First-principles data

According to PBEsol on HSE06 geometries, Ge on Ga's site next to interstitial F in wurtzite GaN (P63mc) (charge +1, spin 1/2, about C1 symmetry, nucleus: Ga with 4 N at 1.94 to 1.96 Å, 1.95 Å from the atom with the most spin) (remark: this charge is never the stable one) has a CQ(⁶⁹Ga) of 15.7 MHz and a Voronoi atomic spin population ρ of -0.004 electrons.

At the PBEsol on HSE06 geometries level, rhenium replacing gallium (ReGa) in β-gallium(III) oxide (C2/m) (charge +2, spin 1, on the Ga site with 6 O at a mean 2.00 Å, about C1 symmetry, nucleus: Ga with 4 O at 1.81 to 1.92 Å, 3.41 Å from the atom with the most spin) shows a CQ(⁶⁹Ga) of 31.1 MHz and a Voronoi atomic spin population ρ of 0.010 electrons.